Q: What does RPBE//rev-vdW-DF2 give for the reaction Rh(acac)(cod)* + O* → Rh(acac)* + cyclo[CH(O)CH2CH2CHCHCH2CH2CH]* on Rh(100) (acac: acetylacetonate, cod: 1,5-cyclooctadiene) (remark: this method puts whole depositions too far uphill)?
A: The ΔE_rxn (species adsorbed separately) is 0.65 eV.

Q: What does r2SCAN+rVV10//rev-vdW-DF2 give for the reaction CC(O)CC(O)O* → OC(O)CCO* + C* on Ir(100) (remark: not checked against measurements)?
A: The ΔE_rxn (species adsorbed separately) is -0.35 eV.